First-principles data

With r²SCAN, we obtain for H solute at the Σ3 (111)[11̄0] STGB in fcc Ir (one solute per 0.77 nm² of boundary area) (remark: not checked against measurements) a free-surface segregation energy from an interstitial site in bulk Ir (negative if bound), solute left where the cleavage finds it of -1.52 eV.
With r²SCAN, we obtain for B at the Ir(111)/β-Si₃N₄(0001) coincidence interface (areal solute density 1/1.60 nm⁻², commensurate 25:3 surface cells, θ = 30°, ε(Si₃N₄) = 3.2%, 3.2%) (remark: not checked against measurements; an idealized interface, with no sites tried inside the Si3N4; the fracture surfaces are metastable; may not be fully relaxed; includes a transfer of charge that parted faces wouldn't have) an E_seg,FS (interstitial site in bulk Ir, solute on the Si₃N₄ fracture surface, negative if favourable) of -1.17 eV.